Crystal; Symmetry; Case; measured; Functional; Remark; Result
CdPtSn2O6; Cmmm; -0.75% uniaxial strain along [001]; -; MACE-MPA-0 (machine-learned potential); -; "energy difference ΔE with respect to the unstrained lattice 0.410 meV per atom; uniaxial normal stress (compression negative) -1.339 GPa"
W3MoC4; Amm2; -; -; BEEF-vdW; -; D(E) averaged from about 0.2 eV below to about 0.2 eV above E_F 0.167 states/eV per atom
IrAgCu2; P4/mmm; at 10 GPa; -; r2SCAN+SOC; -; "D(E) averaged from about 0.2 eV below to about 0.2 eV above E_F 0.730 states/eV per atom; Fermi velocity averaged over the Fermi surface 3.786 10⁵ m/s"
V4WCr; P4/mmm; -; -; SevenNet-l3i5 (machine-learned potential); -; lowest q = 0 optical phonon frequency ν_opt (minus sign if imaginary) 71.73 cm^-1
Ca2Au3Si; R-3m; -; -; DFT-LDA; -; formation energy per atom -0.7 eV per atom
Zr2Ru3PdSi3; Amm2; -; -; r²SCAN; -; "unit-cell parameter a 3.764 Å; b-axis lattice constant 10.88 Å; unit-cell edge length c 6.668 Å; theoretical density 8.224 g/cm^3; mean distance to the closest neighbouring atom 2.520 Å"
V3Pb; Pm-3n; on the lattice of V3Pt; unstrained V3Pb (A15, Pm-3n): band gap 0 eV (a metal, no gap); GGA-PBEsol; -; calculated VBM–CBM gap 0.0 eV
ZrSnSe2Te2; P3m1; -; -; r2SCAN+rVV10; without LO-TO splitting; highest-frequency Γ mode without LO–TO splitting 232 cm^-1
CaZnPb2As4; I-4; -; -; r²SCAN; -; volume per atom 30 Å³ per atom
Ga2N; R-3m; -; -; r²SCAN; -; volume per atom 12 Å³ per atom
Mg2Y3Sc; P4/mmm; +1.5% uniaxial strain along [100]; -; r²SCAN; without LO-TO splitting; highest-frequency Γ mode without LO–TO splitting 223 cm^-1
K2GeSeTe; P21/m; -; -; GGA-PBEsol; -; bulk modulus B 16 GPa
Cs2SeF2Cl4; I4/mmm; +2.25% uniaxial strain along [110]; -; r²SCAN; -; "lowest q = 0 optical phonon frequency ν_opt (minus sign if imaginary) -29.30 cm^-1; average electronic part of the relative permittivity 2.848; polarization-averaged long-wavelength refractive index 1.688"
CaMgTl2Cl6; R-3; -; -; HSE; -; volume per atom 28 Å³ per atom
wurtsalt ZnZrN2; P3m1; -; -; r²SCAN; -; volume per atom 12 Å³ per atom
LuCuGe; P63/mmc; -; -; r²SCAN; -; D(E) averaged from about 0.2 eV below to about 0.2 eV above E_F 0.265 states/eV per atom
TlInS2; R3m; -; -; DFT-LDA; -; formation energy per atom -0.6 eV per atom
Ta2TiSi3C6; P3m1; +1.2% shear strain between [0001] and [11-20]; -; MACE-MPA-0 (machine-learned potential); -; lowest q = 0 optical phonon frequency ν_opt (minus sign if imaginary) 47.37 cm^-1
MgLaNO; Pmc21; -; -; SevenNet-0 (machine-learned potential); -; "Voigt–Reuss–Hill shear modulus 24.06 GPa; VRH Young's modulus 65.67 GPa; Poisson's ratio (Voigt–Reuss–Hill average) 0.365; longitudinal wave velocity of the polycrystalline aggregate 4.854 km/s; transverse wave speed c_T in a polycrystalline solid 2.241 km/s; elastic Debye temperature θ_D 293.8 K"
beta1-trinickel silicide; -; +2% uniaxial strain along [110]; unstrained Ni3Si (Pm-3m): band gap 0 eV (metallic, no gap); r²SCAN; -; calculated VBM–CBM gap 0.0 eV
Hf4Te3Se; C2; -; -; r2SCANh; -; volume per atom 22 Å³ per atom
WPt5; P-62m; at 3 GPa; -; EAM (force field); -; volume per atom 15 Å³ per atom
GeHf2C3; P3m1; -; -; r2SCAN-L; -; volume per atom 15 Å³ per atom
TiPt4Al3; P4/mmm; -; -; GGA-PBEsol; -; D(E) averaged from about 0.2 eV below to about 0.2 eV above E_F 0.480 states/eV per atom